crystal & space group & system & theory & remark & result \\
\hline
diamond cubic Si & - & Zn at a substitutional site (Zn$_\text{Si}$), charge -1, spin 1/2, about Cs symmetry, nucleus: Si with 4 Si at 2.36 to 2.37 Å, 3.81 Å from the atom with the most spin, mean of 2 alike & PBEsol on HSE06 geometries & - & atomic spin population (Voronoi partitioning) 0.029 electrons \\
beta-N$_4$Si$_3$ & - & complex of a P-on-Si substitution and the N vacancy (P$_\text{Si}$–V$_\text{N}$), charge +1, spin 1/2, on the N site with 3 Si at a mean 1.74 Å, about C1 symmetry, nucleus: Si with 3 N at 1.72 to 1.75 Å, 3.1 Å from the atom with the most spin & r²SCAN on HSE06 geometries & this charge is never the stable one & atomic spin population (Voronoi partitioning) 0.137 electrons \\
4H-CSi & - & complex of a B-on-Si substitution and an O-on-C substitution (B$_\text{Si}$–O$_\text{C}$), 4H polytype, charge 0, spin 1/2, on the hexagonal site of C and the quasi-cubic site of Si, about Cs symmetry, nucleus: Si with 1 O at 1.85 Å and 3 C at 1.85 to 1.86 Å, 3.6 Å from the atom with the most spin, mean of 2 alike & DD-PBE0 on HSE06 geometries & - & atomic spin population (Voronoi partitioning) 0.037 electrons \\
HfO$_2$ & Pca2$_1$, no. 29 & Al-on-Hf substitution (Al$_\text{Hf}$), charge 0, spin 1/2, about C1 symmetry, nucleus: Hf with 7 O at 2.01 to 2.44 Å, 2.44 Å from the atom with the most spin & hybrid DFT (HSE06) & a lower, rearranged state exists; the electron may be partly the host's own & atomic spin population (Voronoi partitioning) -0.007 electrons; d-projected spin magnetization within the atom's PAW sphere -0.007 electrons \\